formula & symmetry & theory & mean Mo–neighbor distance (15 nearest neighbors) [Å] \\
\hline
Ta3MoW4B4 & Amm2 & r2SCAN & 2.815 \\